{"formula": "TiCo6Ge6", "sg": "P6/mmm", "case": "-3% (0001) biaxial strain", "xc": "DFT (PBEsol)", "(0001) out-of-plane strain [%]": 1.745}
{"formula": "IrRh2Co9", "sg": "P-62m", "case": "+2.25% biaxial strain in the (0001) plane", "xc": "DFT (PBE)", "(0001) out-of-plane strain [%]": -1.382}
{"formula": "SrZrPt2Bi2", "sg": "R3m", "case": "+1.5% biaxial strain in the (0001) plane", "xc": "DFT (PBEsol)", "(0001) out-of-plane strain [%]": -1.740}
{"formula": "ScAl2N3", "sg": "P3m1", "case": "+1% (0001) biaxial strain", "xc": "DFT (PBEsol)", "(0001) out-of-plane strain [%]": -0.496}
{"formula": "Zr3Si3N8", "sg": "R3", "case": "+1.2% (0001) biaxial strain", "xc": "DFT (r2SCAN)", "(0001) out-of-plane strain [%]": -0.642}
{"formula": "Mo2Se3Te", "sg": "P3m1", "case": "-2% (0001) biaxial strain", "xc": "PBE+D3(BJ)", "(0001) out-of-plane strain [%]": 0.866}
{"formula": "zirconium molybdate", "sg": "P-3m1", "case": "-1.5% (0001) biaxial strain", "xc": "PBE+D3(BJ)", "(0001) out-of-plane strain [%]": 4.266}
{"formula": "Ta2NbTiN4", "sg": "P3m1", "case": "-0.5% biaxial strain in the (0001) plane", "xc": "DFT (PBEsol)", "(0001) out-of-plane strain [%]": 0.265}